Computed values

Within RPBE ΔSCF on r²SCAN+rVV10 geometries, a surface Mo atom (bonded to H and 10 Mo, and to C of the adsorbate; level with the adsorbate-free surface's top heavy atom) beside the adsorbed product of the step Et* → CH2=CH2* + H* (earlier: Et is adsorbed alone) on bare Mo(110) (coverage 0.89 per nm²) (remark: the product may have lower forms) is found to have a Mo 3d5/2 core-level binding energy (CLBE, Fermi-level reference, aligned to one measured peak) of 227.72 eV and a Mo 3d5/2 CLS relative to the substrate component of -0.18 eV.